Calculated properties

With PBE0-D3(BJ)/SMD//B3LYP-D4 with no outer waters, we obtain for the conversion of aqueous [Cu(H₂O)₆]²⁺ to [Cu(NO₂)(H₂O)₅]⁺ by uptake of NO₂⁻ and loss of H₂O (ligand, in any protonation state: nitrite) (remark: the same calculation in ωB97M-V/SMD missed its lab check; the method's mean absolute error on like measurements is 8.8 log units) a base-10 logarithm of the binding constant K at 25 °C of 7.6.
Calculations on the binding of C₂H₈N₂ to [In(H₂O)₆]³⁺ in water to give [In(C₂H₈N₂)(H₂O)₄]³⁺ and 2 H₂O (ligand, in any protonation state: ethylenediamine) with PBE0-D3(BJ)/SMD//B3LYP-D4 with 12 explicit outer waters (remark: the same calculation in ωB97M-V/SMD missed its lab check; the method's mean absolute error on like measurements is 2.2 log units; a structure keeps a stray imaginary mode) yield a base-10 logarithm of the binding constant K at 25 °C of 13.5.
Calculations on the reaction [Ba(H₂O)₉]²⁺ + H₃SiO₄⁻ ⇌ [Ba(H₃SiO₄)(H₂O)₇]⁺ + 2 H₂O in aqueous solution (ligand, in any protonation state: silicate) with ωB97M-V/C-PCM//B3LYP-D4 with no outer waters (remark: the same calculation in ωB97M-V/SMD missed its lab check) yield a base-10 logarithm of the binding constant K at 25 °C of 7.5.
With ωB97M-V/SMD//B3LYP-D4 with no outer waters, we obtain for [In(NH₃)₄(H₂O)₂]³⁺(aq) + NH₃(aq) ⇌ [In(NH₃)₅(H₂O)]³⁺(aq) + H₂O (remark: this method missed its lab check; the method's mean absolute error on like measurements is 8.1 log units) a base-10 logarithm of the binding constant K at 25 °C of 3.9 and a standard free energy of reaction (ΔG°_r, 25 °C) of -22.5 kJ/mol.
With ωB97M-V/C-PCM//B3LYP-D4 with no outer waters, we obtain for the aqueous equilibrium [SnF3]⁻ + F⁻ ⇌ [SnF4]²⁻ (remark: the same calculation in ωB97M-V/SMD missed its lab check) a base-10 logarithm of the binding constant K at 25 °C of 1.5.
Calculations on the binding of F⁻ to [CrF(H₂O)₅]²⁺ in aqueous solution to form [CrF₂(H₂O)₄]⁺ and H₂O with r²SCAN-D4/SMD//B3LYP-D4 with no outer waters (remark: the same calculation in ωB97M-V/SMD missed its lab check; the method's mean absolute error on like measurements is 8.8 log units) yield a base-10 logarithm of the binding constant K at 25 °C of 22.3.
With ωB97M-V/C-PCM//B3LYP-D4 with no outer waters, we obtain for [Ru(NH₃)₅(H₂O)]³⁺(aq) + NH₃(aq) ⇌ [Ru(NH₃)₆]³⁺(aq) + H₂O (remark: the same calculation in ωB97M-V/SMD missed its lab check) a base-10 logarithm of the binding constant K at 25 °C of 7.6.
With PBE0-D3(BJ)/SMD//B3LYP-D4 with 12 explicit outer waters, we obtain for the reaction [In(H₂O)₆]³⁺ + SO₃²⁻ ⇌ [In(SO₃)(H₂O)₅]⁺ + H₂O in aqueous solution (ligand, in any protonation state: sulfite) (remark: the same calculation in ωB97M-V/SMD missed its lab check; the method's mean absolute error on like measurements is 2.2 log units) a base-10 logarithm of the binding constant K at 25 °C of 7.7.
Calculations on the reaction [Sn(H₂O)₅]²⁺ + NH₂OH ⇌ [Sn(NH₂OH)(H₂O)₄]²⁺ + H₂O in aqueous solution (ligand, in any protonation state: hydroxylamine) with ωB97M-V/SMD//B3LYP-D4 with 12 explicit outer waters (remark: this method missed its lab check; the method's mean absolute error on like measurements is 1.8 log units) yield a base-10 logarithm of the binding constant K at 25 °C of -1.2 and a standard free energy of reaction (ΔG°_r, 25 °C) of 7.1 kJ/mol.
Calculations on ligand substitution in water ([Al(C₂O₄)(H₂O)₄]⁺ + C₂O₄²⁻ ⇄ [Al(C₂O₄)₂(H₂O)₂]⁻ + 2 H₂O) (ligand, in any protonation state: oxalate) with ωB97M-V/C-PCM//B3LYP-D4 with no outer waters (remark: the same calculation in ωB97M-V/SMD missed its lab check) yield a base-10 logarithm of the binding constant K at 25 °C of 29.5.
Calculations on the reaction [In(H₂O)₆]³⁺ + C₃H₃N₂⁻ ⇌ [In(C₃H₄N₂)(OH)(H₂O)₄]²⁺ + H₂O in aqueous solution (ligand, in any protonation state: imidazole) with ωB97M-V/SMD//B3LYP-D4 with 12 explicit outer waters plus a DLPNO-CCSD(T) correction found without them (remark: the same calculation in ωB97M-V/SMD missed its lab check; the method's mean absolute error on like measurements is 2.3 log units) yield a base-10 logarithm of the binding constant K at 25 °C of 16.9.
Calculations on the binding of C₆H₅O₇³⁻ to [Ba(H₂O)₉]²⁺ in water to give [Ba(C₆H₅O₇)(H₂O)₅]⁻ and 4 H₂O (ligand, in any protonation state: citrate) with PBE0-D3(BJ)/SMD//B3LYP-D4 with no outer waters (remark: the same calculation in ωB97M-V/SMD missed its lab check; the method's mean absolute error on like measurements is 8.8 log units) yield a base-10 logarithm of the binding constant K at 25 °C of 11.4.
Calculations on the reaction [Ga(H₂O)₆]³⁺ + HPO₄²⁻ ⇌ [Ga(H₂PO₄)(OH)(H₂O)₄]⁺ + H₂O in aqueous solution (ligand, in any protonation state: phosphate) with ωB97M-V/SMD//B3LYP-D4 with no outer waters (remark: this method missed its lab check; the method's mean absolute error on like measurements is 8.1 log units) yield a base-10 logarithm of the binding constant K at 25 °C of 24.4 and a standard free energy of reaction (ΔG°_r, 25 °C) of -139.1 kJ/mol.
With r²SCAN-D4/SMD//B3LYP-D4 with 12 explicit outer waters, we obtain for ZrF₄(H₂O)₄(aq) + F⁻ = ZrF₅(H₂O)⁻ + 3 H₂O (remark: the same calculation in ωB97M-V/SMD missed its lab check; the method's mean absolute error on like measurements is 1.9 log units) a base-10 logarithm of the binding constant K at 25 °C of 3.2.
With PBE0-D3(BJ)/SMD//B3LYP-D4 with no outer waters, we obtain for [Cu(H₂O)₄]⁺(aq) + CHO₂⁻(aq) ⇌ [Cu(CHO₂)(H₂O)₂](aq) + 2 H₂O (ligand, in any protonation state: formate) (remark: the same calculation in ωB97M-V/SMD missed its lab check; the method's mean absolute error on like measurements is 8.8 log units) a base-10 logarithm of the binding constant K at 25 °C of 6.6.
Calculations on the aqueous equilibrium [Pd(H2O)4]²⁺ + C3H4N2 ⇌ [Pd(C3H4N2)(H2O)3]²⁺ + H2O (ligand, in any protonation state: imidazole) with LC-ωPBE-D3(BJ)/SMD//B3LYP-D4 with no outer waters (remark: the same calculation in ωB97M-V/SMD missed its lab check; the method's mean absolute error on like measurements is 8.8 log units) yield a base-10 logarithm of the binding constant K at 25 °C of 14.7.